bcc-W(110)/Ti3SiN4/bcc-W(110) with a roughly 10 Å melt-quenched Ti3SiN4 layer, ground state among 3 small samples only, first-named layer at the bottom, close-packed rows parallel across the stack; PBEsol with spin–orbit coupling + Landauer transport (remark: the same calculation in r2SCAN missed its lab check on sharp joins of pure metals; a learned potential made the glass); specific resistance: 7.33 fΩ m²; mean reflection coefficient for electrons: 84.5 %; areal Landauer conductance: 0.1152 ×10¹⁵ S/m²
amorphous In-Ga oxide (In:Ga = 1:1), Ga atom (bonded to 5 O at 1.82 to 2.17 Å), defect-free, quenched sample 2; LAK on r²SCAN geometries (remark: such values missed their lab check; a learned potential made the glass); ⁷¹Ga quadrupole coupling constant (C_Q): -13.2 MHz
TMS-functionalized α-cristobalite SiO2(101) with 2.4 O-TMS and 2.4 OH per nm², C atom (in C3H6O; bonded to 3 H and C; one of 2 alike) of reacted acetone (turned into C4H9O (with CH3 from the slab, on Si)), areal coverage of 0.61 per square nanometer; r²SCAN on r²SCAN+rVV10 geometries (remark: one of several forms of this termination; other products may be lower); net Bader charge of the carbon atom in the ground state: 0.01 e; q_Bader(C) with the core hole (hole charge included): -1.12 e; extra electrons in the adsorbate's Bader volumes with the core hole relative to the ground state (overestimate of charge transfer): 0.23
gas-phase formation of SiHCl3 and Al(CH3)2Cl from SiCl4 and AlH(CH3)2 via ligand exchange; ωB97X-D3(BJ); r_Si–H (new bond in product 1): 1.47 Å; Mayer bond index for the Si-H bond formed in the first product: 0.94; Hirshfeld stockholder charge on the first product's silicon atom: 0.35 e; length of the newly formed Al–Cl bond in the second product: 2.11 Å; Al–Cl Mayer bond order in the second product (new bond): 1.14; Al Hirshfeld charge (product 2): 0.58 e
gas-phase reaction Ta(iPr)F4 → TaF4 + iPr; PBE0-D3(BJ); bond dissociation enthalpy at 298 K: 249.4 kJ/mol; reaction entropy change at 298 K, 1 bar: 179 J/(mol K)
solid Ti(C13H15)(C7H7) (C13H15 has SMILES CC(C)(C)[c-]1ccc2ccccc21, C7H7 has SMILES C1=CC=C[CH-]C=C1), molecular crystal, space group P21/c, 4 formula units per primitive cell, hypothetical packing copied from the Zr analogue; r²SCAN-D4//rev-vdW-DF2 (remark: the same calculation in rev-vdW-DF2 missed its lab check on differences between like compounds); static-lattice sublimation energy: 115.5 kJ/mol; Δ_subH at 298 K (approximated by static Δ_subE − 2RT): 110.5 kJ/mol; D4 dispersion correction to the static sublimation energy: 73.4 kJ/mol
CF3COOH/fluorinated α-Al2O3(0001) (15.3 bridging F nm⁻²), intact molecule, surface coverage 0.73 nm^-2; r²SCAN+rVV10; net charge of the adsorbed species by Bader partitioning: 0.00 e; adsorbate-induced shift of the vacuum level: 0.14 eV
carbon (C) [Fd-3m], C vacancy, total magnetization (μB): 2 for q = 0, 3 for q = -1, metastable minimum for q = 0; r2SCAN meta-GGA (remark: such values missed their lab check); reorganization energy in charge state 0, from the optimized geometry of charge state -1: 0.11 eV; mean number of phonons emitted (Huang–Rhys factor) on relaxing in charge state 0 from the charge -1 geometry: 1.4; ħω_eff, charge state q = 0, along the 0/-1 configuration coordinate: 79 meV; reorganization energy in charge state -1, from the optimized geometry of charge state 0: 0.10 eV; mean number of phonons emitted (Huang–Rhys factor) on relaxing in charge state -1 from the charge 0 geometry: 1.3; ħω_eff, charge state q = -1, along the 0/-1 configuration coordinate: 76 meV
asymmetric 90° (1 0 -3)/(-5 3 6) bicrystal boundary in Ru2Al3 (Os2Al3 prototype); PBEsol + Landauer transport (remark: the same calculation in r2SCAN missed its lab check on pure metals' clean boundaries); specific resistance: 2.79 fΩ m²; mean reflection coefficient for electrons arriving from the (1 0 -3) grain: 53.9 %; mean reflection coefficient for electrons arriving from the (-5 3 6) grain: 60.2 %; areal Landauer conductance: 0.2040 ×10¹⁵ S/m²
initially clean monoclinic ZrO2(-111) with 0.8 HBr per nm² adsorbed, reaction HBr(g) → HBr(surface, split or whole), in-plane supercell area: 1.33 nm2; RPA@PBEsol//r²SCAN+rVV10 (remark: not checked against measurements); coverage-averaged reaction energy, 0 → this coverage: -2.01 eV
a-HfO2/a-InGa3Zn2O8 interface with a nearby oxygen vacancy, 0.2 Å into the amorphous HfO2 from interface 1, total charge +1, reaction: H in the O vacancy → the vacancy + H on a nearby anion; HSE06 hybrid DFT (remark: one path at one site in one model; not checked against measurements); ΔE‡ (forward): 1.03 eV; activation energy of the reverse reaction: 0.67 eV; reaction energy, ΔE: 0.37 eV
CH2C(C)CH2* → CH2CC* + CH2* on the N-terminated ε-TaN(10-11) surface; RPBE//rev-vdW-DF2 (remark: not checked against measurements); ΔE of reaction with adsorbates at infinite separation: -0.74 eV
gas-phase dissociation ZnMe(OMe)⁻ → ZnMe⁻ + OCH3; ωB97M-V//ωB97X-D3(BJ) (remark: not checked against measurements; the ion is at best metastable); dissociation energy at 0 K: 2.69 eV
gas-phase dissociative ionization e⁻ + GeMe3(OPh) → GeMe2(OPh)⁺ + CH3 + 2 e⁻; PBE0-D3(BJ)//ωB97X-D3(BJ) (remark: not checked against measurements); minimum energy thermochemically required for the reaction at 0 K: 9.72 eV
isolated neutral Br–Cd diatomic system, pair energy minus the sum of the isolated-atom energies, lowest state found; scalar-relativistic MP2 (remark: not checked against measurements); pair interaction energy at an interatomic distance of 0.45 Å: 3426.7 eV; pair interaction energy at an interatomic distance of 0.5 Å: 2457.7 eV; pair interaction energy at an interatomic distance of 0.6 Å: 1376.6 eV; pair interaction energy at an interatomic distance of 0.7 Å: 828.8 eV; pair interaction energy at an interatomic distance of 0.8 Å: 510.0 eV; pair interaction energy at an interatomic distance of 0.9 Å: 311.5 eV
adsorbed CH2NC on Al/Rh-terminated RhAl(110); rev-vdW-DF2; shortest adsorbate-to-substrate C–Rh bond distance: 1.96 Å; maximum C-N bond length within the adsorbate: 1.43 Å; carbon–hydrogen bond length in the adsorbate: 1.10 Å
Cl-terminated Si(001)-(2×1) under +1.5% in-plane strain, reaction GeH4(g) + Cl* → H* + GeH3Cl(g) (exchange with a surface group; the two bonds swap partners) at a surface Si atom, 2.44 nm² simulation cell; transition-state theory on ωB97M-V//r²SCAN+rVV10 with a CCSD(T) cluster correction (remark: not checked against measurements); base-10 logarithm of the per-site rate (s⁻¹, per free site) of barrier crossing from the gas at 1 Torr and 400 °C: -9.2; base-10 logarithm of the per-site rate (s⁻¹, per free site) of barrier crossing from the gas at 1 Torr and 600 °C: -6.3; base-10 logarithm of the per-site rate (s⁻¹, per free site) of barrier crossing from the gas at 1 Torr and 800 °C: -4.5; base-10 logarithm of the per-site rate (s⁻¹, per free site) of barrier crossing from the gas at 1 Torr and 1000 °C: -3.2
gaseous Fe(OH), name: hydroxoiron; ωB97X-D3(BJ) (remark: a ground state's spin is unsure); Hirshfeld partial charge on iron: 0.28 e; Hirshfeld charge of the hydroxo ligand: -0.28 e; spin population (Hirshfeld) of the iron atom: 4.76; Hirshfeld spin density on the hydroxide ligand: 0.24
low-density non-crystalline InGaZnO4 (mass density 4.75 g/cm³), Zn atom (bonded to 4 O; to 3 O without the defect; 2.33 Å from the defect) at an O vacancy holding one H (charge +1; as H on metal; the missing O was bonded to 2 Ga and 1 Zn; nearest metals Ga at 1.7 Å, Ga at 1.9 Å, Zn at 2.3 Å, Ga at 3.6 Å and In at 3.8 Å); r2SCAN meta-GGA (remark: not checked against measurements; a learned potential made the glass; without the cell's charged background, about 0.2 eV higher per unit of positive charge; with the core hole its sign may differ); Zn 1s BE shift (initial state only) vs. mean Zn BE of the defect-free film: 0.51 eV; initial-state Zn 1s core-level binding energy shift relative to the same atom in the defect-free structure: 0.32 eV
*CH2C(C)CH2 → *CH2CC + *CH2 on β-Mo2N(001) (Mo/N-terminated); rev-vdW-DF2 (remark: this method missed its lab check; the program warned about an electronic state); activation energy (E_a) relative to the adsorbed reactant state: 1.59 eV
polar orthorhombic (Pca21) Hf0.5Zr0.5O2 with Ti on 6.25% of the cation sites, (111) film at +2% biaxial strain, one quasi-random Hf15Zr15Ti2O64 cell; r²SCAN+rVV10 (remark: not checked against measurements); orientationally averaged static dielectric constant, clamped cell: 27.9; static dielectric constant normal to the film at fixed strain: 26.4; mean high-frequency relative permittivity: 4.98; κ along the long axis a (static, fixed strain): 22.6; b-axis static k value at fixed strain: 30.2; static dielectric constant parallel to the polarization axis c at constant strain: 30.9
a free-standing (110) film of 12 cation layers cut from monoclinic (P21/c) Hf0.5Zr0.5O2, Hf and Zr in alternate planes, bare; r²SCAN+rVV10 (remark: this method missed its lab check); Δd_1,2/d_bulk (cation layers counted from the higher-vacuum-level face): -16.5 %; Δd_2,3/d_bulk (cation layers counted from the higher-vacuum-level face): 7.2 %; Δd_3,4/d_bulk (cation layers counted from the higher-vacuum-level face): -4.4 %; Δd_4,5/d_bulk (cation layers counted from the higher-vacuum-level face): 1.6 %; Δd_5,6/d_bulk (cation layers counted from the higher-vacuum-level face): -1.2 %; Δd_6,7/d_bulk (cation layers counted from the higher-vacuum-level face): 0.7 %
interstitial H in amorphous In-Ga-Zn oxide (In:Ga:Zn = 2:2:1), mean over samples; HSE06 + transition-state theory with r²SCAN prefactors (remark: a learned potential made the glass; the activation energy is too high, to judge by measurements); E_a(D) of the defect (q = +1, 100–400 °C): 1.27 eV
V_O defect in amorphous Ga2O3, 180-atom supercell, sample 5; DD-PBE0 (remark: a learned potential made the glass; not checked against measurements); long-range migration enthalpy E_m from the ground-state site, q = +2: 2.23 eV